A neutral Pd-on-Fe antisite (next to 2 Fe and 10 Pd) in Fe3Pd5 (Cmmm) (32-atom cell, Fe-rich) was studied in r2SCAN meta-GGA, where its defect formation energy equals 0.17 eV.
Within r2SCAN meta-GGA, a (010)-oriented Cd5SSe2Te2 surface (#8) (slab thickness = 6.6 Å) is found to have a surface energy σ of 0.34 J/m².
Within DD-r2SCANH, Cu2MnZrS4 (Fmm2) is found to have a calculated max. energy gap near EF of 2.025 eV, a calculated energy gap between occupied and unoccupied states of 2.025 eV and a maximum site-projected spin moment of 4.233 μ_B.
Ta2ScYN4O2 (#8) was studied in DFT (PBEsol), where its V/N equals 11.9 Å³/atom.
The (110) surface of La6CN2 (P-1) (12.4 Å film) was studied in r2SCAN meta-GGA (remark: doubtful: the cells may differ in a second way, such as a distortion that only some of them made, so their differences needn't come from the stated change), where its WF equals 2.57 eV.
Within PET-OMat-S+D3(BJ) (machine-learned potential), TiHf3S8 (#166) (remark: without LO-TO splitting) is found to have a top zone-centre optical mode of 340 cm⁻¹.
Within r2SCAN meta-GGA, a (11-20)-oriented PtFe5 surface (#166) (slab thickness = 5.8 Å) (remark: not the ground state) is found to have a magnetic moment of 2.66 Bohr magnetons per atom.
Pd5Mg (#155) was studied in r2SCAN meta-GGA, where its density of states within about 0.4 eV of the Fermi energy equals 1.219 states/eV per atom.